Computed values

a-InGaZnO4 (cooling rate 3 K/ps), O atom (bonded to 1 In and 3 Zn; 2.85 Å from the defect) at an O vacancy holding two H (charge 0; as two H on metals; the missing O was bonded to 1 In, 1 Ga and 1 Zn; nearest metals Zn at 2.1 Å, In at 2.1 Å, Zn at 2.7 Å, Ga at 3.0 Å and Ga at 3.1 Å) | LAK on r2SCAN geometries (remark: such values missed their lab check; a learned potential made the glass) | electric quadrupole coupling constant C_Q of the O-17 nucleus -1.83 MHz